Computed values

Ca3Ag3AsP2 in P-62m, P-62m order with 44% unlike pairs by GGA-PBEsol → energy relative to the P-62m order with 67% unlike pairs 4.777 meV/atom